Computed values

gaseous MnCp(CO)(PF3), name: carbonyl(cyclopentadienyl)(trifluorophosphine)manganese / ωB97X-D3(BJ) (remark: a ground state's spin is unsure) / Hirshfeld charge on the Mn atom: 0.01 e / Hirshfeld charge on the cyclopentadienyl ligand: 0.01 e / Hirshfeld charge on the carbonyl ligand: -0.02 e / Hirshfeld charge on the trifluorophosphine ligand: 0.00 e / Hirshfeld spin population on the Mn atom: 1.83 / Hirshfeld spin population on the cyclopentadienyl ligand: 0.05